DFT results

## HfNb2Zr3Zn6 in Cmm2
SevenNet-0 (machine-learned potential) results
transverse sound velocity v_t of the polycrystalline aggregate: 1.231 km s⁻¹
Θ_D (elastic): 158.5 K

## Sc2In2Al3GaN8 in C2/m
PET-MAD-S 1.6 (machine-learned potential) results
transverse sound velocity v_t of the polycrystalline aggregate: 4.881 km s⁻¹
Θ_D (elastic): 743.8 K

## YLuSi2O7 in C2
MACE-MPA-0 (machine-learned potential) results
transverse sound velocity v_t of the polycrystalline aggregate: 3.571 km s⁻¹
Θ_D (elastic): 504.5 K

## In₃GaP₄ in P4̄3m, #215
PET-OMat-S (machine-learned potential) results
transverse sound velocity v_t of the polycrystalline aggregate: 2.742 km s⁻¹
Θ_D (elastic): 310.9 K

## Pt₂Pd₂AlZn₃ in Fmm2, #42
SevenNet-0 (machine-learned potential) results
remark: doubtful: it relaxed to a cell whose proportions differ from the given one's by over 8%
transverse sound velocity v_t of the polycrystalline aggregate: 1.073 km s⁻¹
Θ_D (elastic): 148.7 K

## CsK₃Cl₄ in Pm3̄m, #221
DFT (PBE) results
transverse sound velocity v_t of the polycrystalline aggregate: 1.874 km s⁻¹
Θ_D (elastic): 187.8 K

## Ag₆SbAsO₈ in P23, #195
SevenNet-0 (machine-learned potential) results
transverse sound velocity v_t of the polycrystalline aggregate: 1.255 km s⁻¹
Θ_D (elastic): 170.1 K

## MgMn₆Sn₃Ge₃ in P6̄m2, #187
PET-OMat-S (machine-learned potential) results
transverse sound velocity v_t of the polycrystalline aggregate: 2.651 km s⁻¹
Θ_D (elastic): 347.6 K

## Y4O4TeSe in Cmmm
DFT (PBEsol) results
transverse sound velocity v_t of the polycrystalline aggregate: 2.609 km s⁻¹
Θ_D (elastic): 331.7 K

## Ta₃NbAs₃P in C2, #5
PET-MAD-S 1.6 (machine-learned potential) results
transverse sound velocity v_t of the polycrystalline aggregate: 2.991 km s⁻¹
Θ_D (elastic): 384.6 K

## SrEuSiGe3 in Imm2
PET-OMat-S (machine-learned potential) results
transverse sound velocity v_t of the polycrystalline aggregate: 2.005 km s⁻¹
Θ_D (elastic): 230.3 K

## Sc₂InAl₃N₆ in P31m, #157
PET-OMat-S (machine-learned potential) results
transverse sound velocity v_t of the polycrystalline aggregate: 4.157 km s⁻¹
Θ_D (elastic): 590.9 K

## Li₈SiGeO₈ in Amm2, #38
DFT (PBE) results
transverse sound velocity v_t of the polycrystalline aggregate: 4.377 km s⁻¹
Θ_D (elastic): 682.0 K

## Zn2In3GaTe8 in C2
PET-MAD-S 1.6 (machine-learned potential) results
transverse sound velocity v_t of the polycrystalline aggregate: 1.801 km s⁻¹
Θ_D (elastic): 184.9 K

## Hg₄S₂TeSe in Pm, #6
MACE-MPA-0 (machine-learned potential) results
transverse sound velocity v_t of the polycrystalline aggregate: 1.313 km s⁻¹
Θ_D (elastic): 140.7 K

## Ti₈C₂SeS in C222, #21
PET-MAD-S 1.6 (machine-learned potential) results
transverse sound velocity v_t of the polycrystalline aggregate: 3.373 km s⁻¹
Θ_D (elastic): 447.7 K